Formula  System  Method  d(Hf_ads–W_surf), shortest [angstrom]  d(O_ads–W_surf), shortest [angstrom]  Shortest hafnium–sulfur distance, from the molecule to an inhibitor [angstrom]  Precursor Hf height relative to the top of the undisturbed layer (highest heavy atom) [angstrom]  sum of the Bader net atomic charges over the adsorbed molecule [e]
clean tungsten (110) surface  tetraisopropoxohafnium adsorbed on a full inhibitor layer of butanethiol (bound by BuSH → C4H9* + S* + ½ H2; 2.7 per nm²), less one molecule per cell,, 1.48 nm² supercell  r2SCAN+rVV10  3.05  2.07  2.59  -1.6  -0.27